Simulation summary

When H₂* on Ni/Si-terminated NiSi(111) with 1.9 EtCp/nm² (supercell area of 1.54 nm²) is calculated with rev-vdW-DF2, the d_H–H of the adsorbed species is 0.75 angstrom.